FeBSi (C2/m)
functional: PBEsol
formation energy per atom: -0.4 eV atom⁻¹

trigonal Co₃Ag₆Sn₂Bi (P3m1)
functional: r²SCAN
formation energy per atom: 0.3 eV atom⁻¹

trigonal Fe₇Ni₂ (P-3m1)
functional: SevenNet-l3i5 (machine-learned potential)
formation energy per atom: 0.0 eV atom⁻¹

Y2Cu2Al (Cmmm)
functional: r²SCAN
formation energy per atom: -0.4 eV atom⁻¹

hexagonal Sc₂ZrO (P6₃/mmc)
functional: WC
remark: doubtful: it includes the strain energy of another functional's geometry
formation energy per atom: -1.5 eV atom⁻¹

Ag2PdHg2Cl8 (C2/m)
functional: PET-OMat-S (machine-learned potential)
remark: doubtful: it includes the strain energy of another functional's geometry
formation energy per atom: -0.7 eV atom⁻¹

CsRbVF2Br4 (I-4m2)
functional: r²SCAN
formation energy per atom: -2.2 eV atom⁻¹

trigonal Pb₃SeTe₂ (P-3m1)
functional: LDA
formation energy per atom: -0.4 eV atom⁻¹